formula & space group & system & method & bond length r(H–H) in the defect center (64-site supercell, one k point) [angstrom] \\
\hline
zinc telluride & F$\bar{4}$3m, #216 & H-H pair ($\mathrm{H_{i}}$–$\mathrm{H_{i}}$), charge 0, nearly D2d symmetry & PBEsol at r2SCAN's lattice & 0.774 \\